| compound | space group | system | theory | remark | result |
|---|---|---|---|---|---|
| Ta$_4$CoP | P4/mcc, tetragonal | Te$_\text{P}$, 1 out of 4 | DFT-r2SCAN | - | density of states within about 0.4 eV of the Fermi level 0.625 states/eV per atom |
| RbScHgBr$_6$ | P312, trigonal | (11-20) surface plane, thickness t = 10.6 Å | r²SCAN+D3(BJ) | - | ionization energy 7.10 eV |
| Ba3AlN3 | P63/m | (0001) surface, 11.1 Å film | DFT-r2SCAN | - | ionization energy 2.81 eV |
| MoPt5 | P-62m | (10-10) surface, 4.1 Å film | r²SCAN+SOC | doubtful: it includes the strain energy of another functional's geometry | surface energy 2.27 J/m2 |
| ordered In$_{0.2}$Ga$_{0.8}$As$_{0.2}$Sb$_{0.8}$ | R3m, rhombohedral | Ga$_\text{i}$[0], 30-atom cell, μ$_i$ = μ$_i$(pure element) | r²SCAN+SOC | doubtful: it includes the strain energy of another functional's geometry | defect formation energy 1.99 eV |
| PtNiCu$_2$Al$_6$ | Cm, monoclinic | (010) surface plane, thickness t = 4.1 Å | DFT-PBEsol | - | density of states within about 0.2 eV of the Fermi level 0.524 states/eV per atom |
| Zr2Ni3Sn2 | R3m | neutral Zr vacancy (11-fold site), 28-atom cell | DFT-HSE06 | - | density of states within about 0.4 eV of the Fermi level 0.356 states/eV per atom |
| ordered Hf$_{0.5}$Zr$_{0.5}$Ag | P4mm, tetragonal | (110) surface plane, thickness t = 4.8 Å | DFT-PBEsol | - | surface energy 1.67 J/m2 |
| Sn$_2$HfSiO$_6$ | R3, rhombohedral | Hf$_\text{Si}$[0], calculated in a cell of 40 atoms | evGW0@r²SCAN | - | computed widest gap near the Fermi level 3.589 eV; computed gap between filled and empty levels 3.589 eV |
| Y$_2$Cu$_2$O$_5$ | C2/m, monoclinic | (100) surface plane, thickness t = 5.7 Å | DFT-HSE06 | - | density of states within about 0.2 eV of the Fermi level 0.211 states/eV per atom |
| SmSF | P4/nmm, tetragonal | (100) surface plane, thickness t = 9.6 Å | DFT-PBEsol | - | density of states within about 0.2 eV of the Fermi level 2.583 states/eV per atom; spin polarisation near the Fermi level 99.76 %; largest spin moment on one atom 5.148 μB |
| Ti$_3$Pd$_3$Ge$_2$Si | P-62m, hexagonal | (10-10) surface plane, thickness t = 22.6 Å | HSEsol | - | density of states within about 0.2 eV of the Fermi level 0.323 states/eV per atom |
| NbRhPtCu | I-4m2, tetragonal | - | DFT-r2SCAN | - | density of states within about 0.4 eV of the Fermi level 0.406 states/eV per atom |
| nickel monosilicide | - | thin (001)-oriented layer, thickness ≈ 8 Å | DFT (LDA) | - | work function 4.62 eV |
| RbTlS$_5$ | Cm, monoclinic | V$_\text{S}$[0] (site 1 of 3), 28-atom cell, μ$_i$ = μ$_i$(pure element) | DFT (LDA) | doubtful: it includes the strain energy of another functional's geometry | defect formation energy 0.42 eV |
| Cs$_3$VO$_2$S$_2$ | Imm2, orthorhombic | - | HISS | - | computed band gap 3.80 eV |
| Cd$_6$S$_5$Se | P2/m, monoclinic | Br$_\text{Se}$, 1 out of 4 | DFT-HSE06 | - | substitution energy -0.22 eV |
| ZrTaCoSi$_2$ | I-4m2, tetragonal | (100) surface plane, thickness t = 5.7 Å | DFT-HSE06 | - | computed band gap 0.00 eV |
| KB2TaO6 | Pmn21 | neutral K vacancy, 40-atom cell | r²SCAN+D3(BJ)-ATM | - | net spin moment of the cell 1 μB; largest spin moment on one atom 0.138 μB |
| Ca$_5$GaGe$_2$ | I4/mcm, tetragonal | Sn$_\text{Ga}$, 1 out of 4 | rMS-RPBEl | doubtful: the average over energy may be far from the value at the Fermi level itself, and can even change the other way | density of states within about 0.4 eV of the Fermi level 0.542 states/eV per atom |
| nine-layer rhombohedral barium ruthenate | - | - | r²SCAN+D3(BJ) | - | density of states within about 0.4 eV of the Fermi level 0.584 states/eV per atom |
| Sc$_3$AlAs$_4$S$_{16}$ | I-4, tetragonal | - | DFT-HSE06 | - | hole mass (harmonic mean over directions) 2.234 m_e |
| Sc$_3$SiC | Pm-3m, cubic | As$_\text{Si}$, 1 out of 7 | DFT-PBEsol | - | density of states within about 0.4 eV of the Fermi level 0.455 states/eV per atom |
| Y$_2$Rh$_3$Cu | R-3m, rhombohedral | V$_\text{Cu}$[0], 24-atom cell, μ$_i$ = μ$_i$(pure element) | DFT-r2SCAN | - | defect formation energy 1.94 eV |